Calculated properties

LAK + Boltzmann transport with a constant mean free path predicts that Ni2TaTe2 in No. 62 (r2SCAN-optimized geometry with lattice parameters b < a < c) (remark: not checked against measurements; without dispersion, so weakly bound layers or chains may lie too far apart) has a Δρ⊥/ρ0 (orbital, averaged over three axes, Bλ = 100 T·nm) of 1.1 %, a Δρ⊥/ρ0 (orbital, averaged over three axes, Bλ = 1000 T·nm) of 48 %, an orbital Δρ∥/ρ0 averaged over three axes at Bℓ = 100 T·nm of 0.64 % and an orbital Δρ∥/ρ0 averaged over three axes at Bℓ = 1000 T·nm of 13 %.
HSE06 + Boltzmann transport with a constant mean free path gives α-HgNa (after r2SCAN structural relaxation, unit cell with c < a < b) (remark: not checked against measurements) a Δρ⊥/ρ0 (orbital, averaged over three axes, Bλ = 100 T·nm) of 3.3 %, a Δρ⊥/ρ0 (orbital, averaged over three axes, Bλ = 1000 T·nm) of 69 %, an orbital Δρ∥/ρ0 averaged over three axes at Bℓ = 100 T·nm of 1.5 % and an orbital Δρ∥/ρ0 averaged over three axes at Bℓ = 1000 T·nm of 24 %.
LAK + Boltzmann transport with a constant mean free path gives ZrLiSe2 in No. 164 (after r2SCAN structural relaxation) (remark: not checked against measurements; the lattice has imaginary phonons at 295 K in one or more functionals) a Δρ⊥/ρ0 (orbital, averaged over three axes, Bλ = 100 T·nm) of 0.29 %, a Δρ⊥/ρ0 (orbital, averaged over three axes, Bλ = 1000 T·nm) of 18 %, an orbital Δρ∥/ρ0 averaged over three axes at Bℓ = 100 T·nm of 0.11 % and an orbital Δρ∥/ρ0 averaged over three axes at Bℓ = 1000 T·nm of 8.5 %.
LAK + Boltzmann transport with a constant mean free path predicts that Rh6LaGe4 in No. 187 (after r2SCAN structural relaxation) (remark: not checked against measurements) has a Δρ⊥/ρ0 (orbital, averaged over three axes, Bλ = 100 T·nm) of 1.1 %, a Δρ⊥/ρ0 (orbital, averaged over three axes, Bλ = 1000 T·nm) of 33 %, an orbital Δρ∥/ρ0 averaged over three axes at Bℓ = 100 T·nm of 0.33 % and an orbital Δρ∥/ρ0 averaged over three axes at Bℓ = 1000 T·nm of 8.8 %.
LAK + Boltzmann transport with a constant mean free path predicts that IrZr2 in No. 140 (after r2SCAN structural relaxation) (remark: not checked against measurements; the lattice has imaginary phonons at 295 K in one or more functionals) has a Δρ⊥/ρ0 (orbital, averaged over three axes, Bλ = 100 T·nm) of 1.8 %, a Δρ⊥/ρ0 (orbital, averaged over three axes, Bλ = 1000 T·nm) of 45 %, an orbital Δρ∥/ρ0 averaged over three axes at Bℓ = 100 T·nm of 0.86 % and an orbital Δρ∥/ρ0 averaged over three axes at Bℓ = 1000 T·nm of 14 %.
PBEsol + Boltzmann transport with a constant mean free path predicts that SnZnBa in No. 194 (after r2SCAN structural relaxation) (remark: not checked against measurements) has a Δρ⊥/ρ0 (orbital, averaged over three axes, Bλ = 100 T·nm) of 1.7 %, a Δρ⊥/ρ0 (orbital, averaged over three axes, Bλ = 1000 T·nm) of 67 %, an orbital Δρ∥/ρ0 averaged over three axes at Bℓ = 100 T·nm of 0.13 % and an orbital Δρ∥/ρ0 averaged over three axes at Bℓ = 1000 T·nm of 2.7 %.
PBEsol + Boltzmann transport with a constant mean free path predicts that InPtLi2 in No. 216 (after r2SCAN structural relaxation) (remark: not checked against measurements) has a Δρ⊥/ρ0 (orbital, averaged over three axes, Bλ = 100 T·nm) of 0.36 %, a Δρ⊥/ρ0 (orbital, averaged over three axes, Bλ = 1000 T·nm) of 17 %, an orbital Δρ∥/ρ0 averaged over three axes at Bℓ = 100 T·nm of 0.20 % and an orbital Δρ∥/ρ0 averaged over three axes at Bℓ = 1000 T·nm of 6.9 %.
PBEsol + Boltzmann transport with a constant mean free path predicts that Ba5Pb3 in I4/mcm (r2SCAN structure) (remark: not checked against measurements; the structure isn't fully relaxed) has a Δρ⊥/ρ0 (orbital, averaged over three axes, Bλ = 100 T·nm) of 1.7 %, a Δρ⊥/ρ0 (orbital, averaged over three axes, Bλ = 1000 T·nm) of 73 %, an orbital Δρ∥/ρ0 averaged over three axes at Bℓ = 100 T·nm of 0.31 % and an orbital Δρ∥/ρ0 averaged over three axes at Bℓ = 1000 T·nm of 4.8 %.